| formula | space group | system | functional | remark | result |
|---|---|---|---|---|---|
| Al2MoNi | P4mm, #99 | - | DFT-PBEsol | - | DOS within ~0.2 eV of E_F 0.513 states/eV per atom; average Fermi velocity 4.230 10⁵ m/s; polarization-averaged intraband plasma energy 4.558 eV; ab-plane unscreened plasma frequency 4.896 eV; unscreened plasma frequency along c 3.792 eV; ρ_0λ averaged over transport directions 11.87 10⁻¹⁶ Ω m² |
| CaPPd | P63/mmc, #194 | - | MS-B86bl | - | DOS within ~0.2 eV of E_F 0.550 states/eV per atom |
| In2Te | P-3m1 | - | WC | - | DOS within ~0.2 eV of E_F 0.319 states/eV per atom; average Fermi velocity 7.965 10⁵ m/s |
| Ga2RuZn | P4/mmm, #123 | - | DFT (r2SCAN) | doubtful: it relaxed to a cell whose proportions differ from the given one's by over 8% | DOS within ~0.2 eV of E_F 0.518 states/eV per atom; average Fermi velocity 5.626 10⁵ m/s; Voigt–Reuss–Hill shear modulus 51.75 GPa; isotropic Young's modulus in the Voigt–Reuss–Hill (VRH) scheme 139.7 GPa; single-crystal elastic constant C11 202.9 GPa; single-crystal elastic constant C12 123.8 GPa |
| AgCu3 | Pmmm, #47 | - | SCAN+rVV10 | - | DOS within ~0.2 eV of E_F 0.294 states/eV per atom |
| BaPdSrZn | R3m, #160 | - | hybrid DFT (HSE06) | - | DOS within ~0.2 eV of E_F 0.550 states/eV per atom |
| Ni2RhSn | P4/mmm, #123 | - | r2SCAN+rVV10 | - | DOS within ~0.2 eV of E_F 0.570 states/eV per atom; average Fermi velocity 3.039 10⁵ m/s; spin polarization around the Fermi energy -33.82 %; largest local spin magnetic moment μ_spin 0.487 μB |
| Al2GaGeLa2 | P-6m2, #187 | -0.5% equibiaxial strain in (0001) | DFT-PBEsol | - | DOS within ~0.2 eV of E_F 0.442 states/eV per atom; strain energy 0.694 meV per atom; avg. in-plane stress (+ = tension) -0.920 GPa |
| AuNi2Pt3 | P4/mmm, #123 | at a pressure of 2.5 GPa | DFT-PBEsol | - | DOS within ~0.2 eV of E_F 1.263 states/eV per atom; spin polarization around the Fermi energy -38.15 %; largest local spin magnetic moment μ_spin 0.699 μB |
| AsB5N4 | Imm2, #44 | - | N12 | doubtful: it relaxed to a cell whose proportions differ from the given one's by over 8% | DOS within ~0.2 eV of E_F 0.077 states/eV per atom |
| TiMo6Ga | Amm2 | - | r2SCAN+SOC | doubtful: the average over energy may be far from the value at the Fermi level itself, and can even change the other way | DOS within ~0.2 eV of E_F 0.780 states/eV per atom |
| NiSc | Cmcm, #63 | - | DFT-PBEsol | - | DOS within ~0.2 eV of E_F 0.752 states/eV per atom; average Fermi velocity 3.314 10⁵ m/s; Voigt–Reuss–Hill shear modulus 33.36 GPa; isotropic Young's modulus in the Voigt–Reuss–Hill (VRH) scheme 90.45 GPa; isotropic Poisson ratio (VRH) 0.356; isotropic aggregate V_P 5.249 km/s |
| MnOZr3 | Pm-3m, #221 | - | DFT (LDA) | - | DOS within ~0.2 eV of E_F 0.912 states/eV per atom; spin polarization around the Fermi energy -14.23 %; largest local spin magnetic moment μ_spin 3.160 μB |
| Cu3Sn4 | C2/m, #12 | at the lattice parameters of Au3Sn4 | hybrid DFT (HSE06) | - | DOS within ~0.2 eV of E_F 0.426 states/eV per atom |
| CN3NbTa3 | P3m1, #156 | - | DFT (LDA) | - | DOS within ~0.2 eV of E_F 0.342 states/eV per atom |
| Ni2Ti3W | P4/mmm, #123 | - | DFT-PBEsol | - | DOS within ~0.2 eV of E_F 1.167 states/eV per atom; Voigt–Reuss–Hill shear modulus 55.96 GPa; isotropic Young's modulus in the Voigt–Reuss–Hill (VRH) scheme 152.0 GPa; single-crystal elastic constant C11 250.2 GPa; single-crystal elastic constant C12 164.2 GPa; single-crystal elastic constant C13 134.7 GPa |